Simulation summary

formula; symmetry; system; functional; remark; log₁₀ of the defect's own diffusivity parallel to c (cm²/s, not multiplied by defect concentration) at 300 °C
CaSi (calcium monosilicide); No. 63; Si interstitial; PBEsol + transition-state theory with r2SCAN vibrations; "the same calculation in r2SCAN missed its lab check on diffusion in compounds; a lower path may exist"; -3.6